With HSE06, we obtain for ZnSiSbAs (I2₁2₁2₁) (1:1 superlattice) a CBM effective mass of 0.11 m0.
Calculations on Ta₅V₅Ru₂ (Pmma) (2:2 superlattice) with r2SCAN yield a ΔH_f of -0.17 eV atom⁻¹.
Calculations on hexagonal titanium diboride with AM05 yield a density of electronic states g(E) within roughly 0.4 eV on either side of the Fermi level of 0.137 states/eV per atom.
With vdW-DF3-opt1, we obtain for VIr2 (C2/m) a density of electronic states g(E) within roughly 0.4 eV on either side of the Fermi level of 0.935 states/eV per atom.